4H-SiC in P6_3mc, Ti in an interstitial position, 4H polytype, charge state 0, S = 1, approximately Cs symmetry / r2SCAN on HSE06 geometries (remark: the ground state is unsure) / integrated spin density summed over all C sites: 0.53 electrons / integrated spin density summed over all Si sites: 0.50 electrons / integrated spin density summed over all Ti sites: 0.97 electrons
low quartz (SiO2), C-on-O substitution paired with a Ge-on-Si substitution, charge state 0, total spin 1, approximate point group C1 / HSE06 hybrid DFT / integrated spin density summed over all C sites: 1.73 electrons / integrated spin density summed over all Ge sites: 0.04 electrons / integrated spin density summed over all O sites: 0.19 electrons / integrated spin density summed over all Si sites: 0.05 electrons
β-Si3N4, C-on-N substitution paired with a C-on-N substitution, charge -1, spin 1/2, on the N site with 3 Si at a mean 1.73 Å and the N site with 3 Si at a mean 1.73 Å, about C3h symmetry / HSE06 hybrid DFT (remark: this charge is never the stable one) / integrated spin density summed over all C sites: 0.82 electrons / integrated spin density summed over all N sites: 0.10 electrons / integrated spin density summed over all Si sites: 0.08 electrons
ferroelectric orthorhombic HfO2, C-on-O substitution, q = -1, S = 1/2, 4-fold coordinated O site with a mean Hf–O distance of 2.18 Å, approximate C1 symmetry / DD-PBE0 on HSE06 geometries (remark: the electron may be partly the host's own) / integrated spin density summed over all C sites: 0.67 electrons / integrated spin density summed over all Hf sites: 0.13 electrons / integrated spin density summed over all O sites: 0.20 electrons
Si, Ga at a substitutional site paired with C in an interstitial position, defect charge 0, electron spin 1/2, point symmetry close to C_2v / HSE06 hybrid DFT / integrated spin density summed over all C sites: 0.62 electrons / integrated spin density summed over all Ga sites: 0.00 electrons / integrated spin density summed over all Si sites: 0.39 electrons